Calculated properties

Task: estimate the rev-vdW-DF2 result for Cd$_{2}$SSe (No. 38) (remark: doubtful).
Answer: density of states within about 0.2 eV of the Fermi level 0.055 states/eV per atom

Task: estimate the HSE06@PBE result for AlBN$_{2}$ (No. 160).
Answer: theoretical band gap 4.5 eV

Q: What does DFT-PBEsol give for an isolated sheet of HgSbSeS$_{2}$ (+0.8% biaxial strain in its plane)?
A: The energy relative to the unstrained cell is 0.437 meV/atom and the mean in-plane stress, positive in tension is 0.282 N/m.

Task: estimate the HSE06@PBE result for SnSi$_{7}$C$_{8}$ (No. 156).
Answer: theoretical band gap 1.8 eV

Q: What does DFT-HSE06 give for a sheet of ZrSnS4?
A: The theoretical band gap is 1.2 eV.

Q: What does SevenNet-0 (machine-learned potential) give for Ta$_{3}$SnS$_{6}$ (No. 193) (+2% biaxial strain in the (11-20) plane)?
A: The energy relative to the unstrained cell is 6.094 meV/atom and the mean in-plane stress, positive in tension is 2.188 GPa.

Task: estimate the rSCAN result for PbCdSe$_{2}$ (No. 156).
Answer: theoretical band gap 1.2 eV

Q: What does PET-OMat-S+D3(BJ) (machine-learned potential) give for Tl$_{2}$Te$_{5}$ (No. 87)?
A: The energy of formation is 0.0 eV/atom.

Task: estimate the DFT-PBE result for CaGa$_{4}$O$_{7}$ (No. 15) (-2% biaxial strain in the (001) plane).
Answer: energy relative to the unstrained cell 6.371 meV/atom and mean in-plane stress, positive in tension -3.745 GPa

Q: What does DFT-r2SCAN give for a sheet of GeSb2Se4 (+3.6% biaxial strain in its plane)?
A: The theoretical band gap is 0.0 eV.

Q: What does PBE+D3(BJ) give for MoSSe (No. 164) (-3% biaxial strain in the (0001) plane)?
A: The theoretical smallest direct gap is 1.660 eV.

Q: What does DFT-PBEsol give for PbTaTe$_{3}$ (No. 194)?
A: The lattice constant a is 7.621 Å, the lattice constant c is 5.746 Å, the density is 8.860 g/cm³, the mean distance to the nearest neighbour is 2.932 Å, the shortest distance from Te to its first shell of neighbours is 2.788 Å and the longest distance from Te to its first shell of neighbours is 2.788 Å.

Task: estimate the DFT-PBEsol result for Zr$_{4}$VCr$_{2}$N$_{7}$ (No. 12) (on the lattice of Nb4VCr2N7).
Answer: density of states within about 0.4 eV of the Fermi level 0.453 states/eV per atom, spin polarisation near the Fermi level 0.49 % and largest spin moment on one atom 1.801 μB

Q: What does r2SCAN+rVV10 give for WZrS$_{2}$Te$_{2}$ (No. 187) (remark: without LO-TO splitting)?
A: The top optical phonon is 408 cm-1.

Q: What does rev-vdW-DF2 give for FeNbSe$_{4}$ (No. 187) (+0.75% uniaxial strain along [11-20])?
A: The volume is 20 Å³/atom.

Task: estimate the PET-OMat-S (machine-learned potential) result for Sn$_{3}$Ge$_{5}$ (No. 156) (-0.5% biaxial strain in the (0001) plane).
Answer: volume 28 Å³/atom